Calculated properties

When tetragonal CaNiIn5 (No. 123) is calculated with revTPSS, the mass density is 7.26 g/cc and the DOS at the Fermi level is 0.37 per eV per atom.

We ran DFT-r2SCAN on tetragonal Cr3PdN (No. 115) and found that its mass density is 7.31 g/cc, its ΔE vs. competing phases is 24 meV per atom, its cohesive energy Ec is 4.25 eV/atom and its DOS at the Fermi level is 0.58 per eV per atom.

We ran DFT-r2SCAN on orthorhombic Fe5Ga (No. 65) and found that its mass density is 7.99 g/cc, its ΔE vs. competing phases is 23 meV per atom, its cohesive energy Ec is 4.43 eV/atom and its DOS at the Fermi level is 0.52 per eV per atom.

We ran DFT-r2SCAN on Li2SnGeS4 (I-42m) and found that its mass density is 3.39 g/cc, its ΔE vs. competing phases is 37 meV per atom and its cohesive energy Ec is 3.62 eV/atom.

Experiment gives LiNbO3 (R3c) a density of 4.64 g/cm³ (298 K). When ilmenite-type LiNbO3 is calculated with DFT-r2SCAN, the mass density is 4.41 g/cc, the ΔE vs. competing phases is 31 meV per atom and the cohesive energy Ec is 6.07 eV/atom.

When trigonal PtCu2 (No. 164) is calculated with DFT-r2SCAN, the mass density is 13.70 g/cc, the ΔE vs. competing phases is 56 meV per atom, the cohesive energy Ec is 4.60 eV/atom and the DOS at the Fermi level is 0.34 per eV per atom.

In experiments on Al(OH)3 (gibbsite, P21/c), the density is 2.42 g/cm³ (X-ray density). When bayerite Al(OH)3 is calculated with r2SCAN+rVV10, the mass density is 2.59 g/cc, the ΔE vs. competing phases is 15 meV per atom and the cohesive energy Ec is 4.67 eV/atom.

We ran DFT-r2SCAN on trigonal LaAgZnAs2 (No. 156) and found that its mass density is 6.73 g/cc, its ΔE vs. competing phases is 21 meV per atom and its cohesive energy Ec is 3.61 eV/atom.

We ran LAK on LiSi2P3 (Cmc21) and found that its mass density is 2.23 g/cc and its ΔE vs. competing phases is -21 meV per atom.

When orthorhombic NdCo2Ga5 (No. 71) is calculated with DFT-r2SCAN, the mass density is 7.70 g/cc, the ΔE vs. competing phases is 40 meV per atom and the DOS at the Fermi level is 0.49 per eV per atom.

When Ni6GaSi (P4/mmm) is calculated with DFT-r2SCAN, the mass density is 8.70 g/cc, the ΔE vs. competing phases is -1 meV per atom, the cohesive energy Ec is 4.79 eV/atom and the DOS at the Fermi level is 0.63 per eV per atom.

When hexagonal Er5Ge3N (No. 193) is calculated with r2SCAN+rVV10, the mass density is 9.55 g/cc, the ΔE vs. competing phases is 8 meV per atom and the DOS at the Fermi level is 0.09 per eV per atom.